{"formula": "NiAs-type PtPb", "case": "neutral missing Pt atom", "xc": "r2SCAN with the RPA's correction", "RPA-corrected E_f(V_Pt) [eV]": 0.98}
{"formula": "PrPt₅", "sg": "P6/mmm", "case": "neutral missing Pt atom", "xc": "r2SCAN with the RPA's correction", "RPA-corrected E_f(V_Pt) [eV]": 1.51}
{"formula": "Pt₆CuSn", "sg": "Fm-3m", "case": "neutral missing Pt atom", "xc": "r2SCAN with the RPA's correction", "RPA-corrected E_f(V_Pt) [eV]": 1.45}
{"formula": "MgPt₅Ge", "sg": "P4/mmm", "case": "neutral missing Pt atom", "xc": "r2SCAN with the RPA's correction", "RPA-corrected E_f(V_Pt) [eV]": 1.46}
{"formula": "Pt5CdSi", "sg": "P4/mmm", "case": "neutral Pt vacancy", "xc": "r2SCAN with the RPA's correction", "RPA-corrected E_f(V_Pt) [eV]": 0.89}
{"formula": "LaPt₃Al₂", "sg": "P6/mmm", "case": "neutral missing Pt atom", "xc": "r2SCAN with the RPA's correction", "RPA-corrected E_f(V_Pt) [eV]": 2.67}
{"formula": "SrPt3Zn2", "sg": "P6/mmm", "case": "neutral Pt vacancy", "xc": "r2SCAN with the RPA's correction", "RPA-corrected E_f(V_Pt) [eV]": 1.88}
{"formula": "Pt₇Ag", "sg": "Fm-3m", "case": "neutral missing Pt atom", "xc": "r2SCAN with the RPA's correction", "RPA-corrected E_f(V_Pt) [eV]": 1.26}
{"formula": "LaPd₂Pt₃", "sg": "P6/mmm", "case": "neutral missing Pt atom", "xc": "r2SCAN with the RPA's correction", "RPA-corrected E_f(V_Pt) [eV]": 2.07}
{"formula": "cooperite (PtS)", "case": "neutral missing Pt atom", "xc": "r2SCAN with the RPA's correction", "RPA-corrected E_f(V_Pt) [eV]": 2.87}